First-principles data

With RPBE, we obtain for Al at the Σ11 (113)[1-10] STGB in fcc Rh (1.19 solute atoms/nm²) (remark: the same calculation in r2SCAN missed its lab check) a segregation energy from its most stable site in bulk Rh (negative if bound) (most stable site) of -0.10 eV.